Computed values

crystal & space group & method & wavelength of the reflectance dip [nm] & reflectivity at the dip [%] \\
\hline
strontium magnesium oxide Sr$_{3}$MgO & Pm-3m, no. 221 & r2SCAN+rVV10 & 740 & 34 \\
CaNbRu intermetallic & P4/nmm, no. 129 & r²SCAN & 460 & 40 \\
NiCu5Al2 & P4/mmm & r²SCAN & 470 & 43 \\
Ni$_{2}$RhZn$_{6}$ intermetallic & P-3m1, no. 164 & r²SCAN & 420 & 41 \\
LaTe3 & Cmcm & r2SCAN+rVV10 & 450 & 27 \\
indium hafnium sulfide InHfS$_{2}$ & R3m, no. 160 & r²SCAN & 560 & 13 \\
ordered SrGa$_{1.5}$Al$_{0.5}$ & Fmmm, no. 69 & r²SCAN & 520 & 30 \\
TiRhPdSn intermetallic & I-4m2, no. 119 & r²SCAN & 660 & 49 \\